At the r2SCAN with HSE06 band edges level, Al on Ge's site in ilmenite-type ZnGeO3 (R-3) (remark: further charges may be stable) shows a 0–0 transition energy for electron capture starting from charge state 0 of 3.40 eV, a relaxation energy E_rel (electron capture, initial charge 0) of 0.99 eV, a mean phonon energy Eph for capture of an electron by the 0 charge state of 58 meV, a lower limit of the Huang-Rhys parameter for electron capture at q = 0 of 16.9, a classical barrier for nonradiative electron capture in the 0 charge state of 1.48 eV and a luminescence peak if a centre of charge 0 captures an electron radiatively of 2.41 eV. At the r2SCAN with HSE06 band edges level, Ca vacancy in CaMgGe2O6 (C2/c) shows a 0–0 transition energy for electron capture starting from charge state -1 of 3.06 eV, a relaxation energy E_rel (electron capture, initial charge -1) of 1.29 eV, a mean phonon energy Eph for capture of an electron by the -1 charge state of 63 meV, a lower limit of the Huang-Rhys parameter for electron capture at q = -1 of 20.6, a classical barrier for nonradiative electron capture in the -1 charge state of 0.61 eV and a luminescence peak if a centre of charge -1 captures an electron radiatively of 1.77 eV. At the r2SCAN+rVV10 with HSE06 band edges level, an As self-interstitial (As_i) in Rb2Mg5As4 (Cmcm, orthorhombic) shows a 0–0 transition energy for electron capture starting from charge state 0 of 0.87 eV, a relaxation energy E_rel (electron capture, initial charge 0) of 0.34 eV, a mean phonon energy Eph for capture of an electron by the 0 charge state of 32 meV, a lower limit of the Huang-Rhys parameter for electron capture at q = 0 of 10.7, a classical barrier for nonradiative electron capture in the 0 charge state of 0.21 eV and a luminescence peak if a centre of charge 0 captures an electron radiatively of 0.53 eV. At the r2SCAN with HSE06 band edges level, an O vacancy defect (v_O) in MgHgO2 (R-3m, rhombohedral) (remark: further charges may be stable) shows a 0–0 transition energy for electron capture starting from charge state +1 of 1.80 eV, a relaxation energy E_rel (electron capture, initial charge +1) of 0.42 eV, a mean phonon energy Eph for capture of an electron by the +1 charge state of 46 meV, a lower limit of the Huang-Rhys parameter for electron capture at q = +1 of 9.1, a classical barrier for nonradiative electron capture in the +1 charge state of 1.15 eV and a luminescence peak if a centre of charge +1 captures an electron radiatively of 1.39 eV.